Calculated properties

Formula, Case, Method, Remark, Result
isolated neutral Ar–K diatomic system, "lowest electronic state found, head-on collision, by centre-of-mass energy", scalar-relativistic LDA, not checked against measurements, distance of closest approach (at 1000 eV) 0.4608 Å; distance of closest approach (at 3000 eV) 0.2981 Å
isolated neutral V–In diatomic system, "lowest electronic state found, head-on collision, by centre-of-mass energy", scalar-relativistic CCSD(T), not checked against measurements, distance of closest approach (at 1 eV) 2.089 Å; distance of closest approach (at 3 eV) 1.930 Å; distance of closest approach (at 30 eV) 1.404 Å; distance of closest approach (at 100 eV) 1.102 Å; distance of closest approach (at 300 eV) 0.837 Å; distance of closest approach (at 1000 eV) 0.606 Å
an isolated pair of neutral Se and Lu atoms, "lowest electronic state found, head-on collision, by centre-of-mass energy", scalar-relativistic LDA, not checked against measurements, distance of closest approach (at 1000 eV) 0.668 Å; distance of closest approach (at 3000 eV) 0.4918 Å
isolated neutral Se–Ba diatomic system, "lowest electronic state found, head-on collision, by centre-of-mass energy", scalar-relativistic LDA, not checked against measurements, distance of closest approach (at 1000 eV) 0.682 Å; distance of closest approach (at 3000 eV) 0.4796 Å
isolated neutral As–Pd diatomic system, "lowest electronic state found, head-on collision, by centre-of-mass energy", scalar-relativistic MP2, not checked against measurements, distance of closest approach (at 1000 eV) 0.633 Å; distance of closest approach (at 3000 eV) 0.4577 Å
an isolated pair of neutral Zn and Hg atoms, "lowest electronic state found, head-on collision, by centre-of-mass energy", scalar-relativistic MP2, not checked against measurements, distance of closest approach (at 1 eV) 2.223 Å; distance of closest approach (at 3 eV) 1.971 Å; distance of closest approach (at 10 eV) 1.688 Å; distance of closest approach (at 30 eV) 1.432 Å; distance of closest approach (at 100 eV) 1.156 Å; distance of closest approach (at 300 eV) 0.909 Å
isolated neutral Sb–Pb diatomic system, "lowest electronic state found, head-on collision, by centre-of-mass energy", scalar-relativistic r2SCAN, "not checked against measurements; lacks spin-orbit coupling, which matters here", distance of closest approach (at 1 eV) 2.096 Å; distance of closest approach (at 3 eV) 1.999 Å; distance of closest approach (at 10 eV) 1.810 Å; distance of closest approach (at 30 eV) 1.576 Å; distance of closest approach (at 100 eV) 1.294 Å
isolated neutral O–W diatomic system, "lowest electronic state found, head-on collision, by centre-of-mass energy", scalar-relativistic ωB97M-V, not checked against measurements, distance of closest approach (at 300 eV) 0.676 Å; distance of closest approach (at 1000 eV) 0.4773 Å; distance of closest approach (at 3000 eV) 0.3248 Å